DFT results

Q: What does r2SCAN meta-GGA give for an As atom occupying a Sn lattice site (As_Sn) (5-fold site) in Ba3Au8Sn3 in P-1, triclinic (1-in-6 replacement)?
A: The substitution energy E_sub is 0.09 eV.